Simulation summary

The reaction [C6H6N]* + HfCl4 → Cl* + [C6H6N]HfCl3 at a full inhibitor layer of aniline (bound by aniline → C6H6N* + ½ H2; 4.3 per nm²), less one molecule per cell, on bare NiAl(110) (0.92 nm² cell, gas at 10 Pa) was studied in transition-state theory on optB88-vdW//r²SCAN+rVV10 (remark: not checked against measurements; from a constrained structure, not a true saddle; with estimated vibrations), where its log10(r_net / s⁻¹) per site at 350 °C, competing reactions neglected equals 1.9.
Within transition-state theory on r²SCAN+rVV10, the reaction Ru(C6H6)(chd·H)* + H2 → RuH(C6H6)* + chd·H2 on amorphous HfO2 surface with an OH density of 6.7 nm⁻² and chemisorbed O-Ru(C6H6)(chd·H)* formed when Ru(C6H6)(chd) reacts at O-H* with H transferred to the chd ligand (1.19 nm² cell, gas at 10 Pa) (remark: not checked against measurements; a lower path may exist; one patch of a glass that a learned potential made; other bonds change too) is found to have a log10(r_net / s⁻¹) per site at 150 °C, competing reactions neglected of -5.8, a log10(r_net / s⁻¹) per site at 250 °C, competing reactions neglected of -4.0, a log10(r_net / s⁻¹) per site at 350 °C, competing reactions neglected of -2.8 and a log10(r_net / s⁻¹) per site at 450 °C, competing reactions neglected of -2.0.
Within transition-state theory on r²SCAN+rVV10, the reaction MoCl5 → MoCl4* + Cl* at a full inhibitor layer of butanethiol (bound by BuSH → C4H9S* + ½ H2; 5.3 per nm²), less one molecule per cell, on W(110) with a (2×1) array of threefold-coordinated O adatoms at a coverage of 0.5 ML (1.70 nm² cell, gas at 10 Pa) (remark: not checked against measurements; a product has no bond to the surface, and might desorb; an unconfirmed saddle; each molecule is taken to wait as the bound ion; the adsorbed precursor is ionized, so this holds only at about one per cell; the product can fall back, so it assumes a further step that takes 1 s; the reference layer relaxed to a lower form; with estimated vibrations) is found to have a log10(r_net / s⁻¹) per site at 250 °C, competing reactions neglected of -1.4, a log10(r_net / s⁻¹) per site at 400 °C, competing reactions neglected of -1.5 and a log10(r_net / s⁻¹) per site at 550 °C, competing reactions neglected of -3.4.
The reaction Mo(PhEt)2 → Mo(PhEt)* + PhEt (Mo(PhEt)2 = bis(ethylbenzene)molybdenum) on amorphous MoO3 with 4.1 OH per nm² (a model of molybdenum's native oxide) (1.46 nm² cell, gas at 10 Pa) was studied in transition-state theory on optB88-vdW//r²SCAN+rVV10 (remark: r2SCAN+rVV10 missed its lab check on sticking probabilities; a lower path may exist; an upper limit; from a constrained structure, not a true saddle; one patch of a glass that a learned potential made; the final products' energy is unknown; the product isn't quite the equation's; with estimated vibrations), where its log10(r_net / s⁻¹) per site at 150 °C, competing reactions neglected equals 2.9, its log10(r_net / s⁻¹) per site at 250 °C, competing reactions neglected equals 4.0, its log10(r_net / s⁻¹) per site at 350 °C, competing reactions neglected equals 4.1 and its log10(r_net / s⁻¹) per site at 450 °C, competing reactions neglected equals 4.0.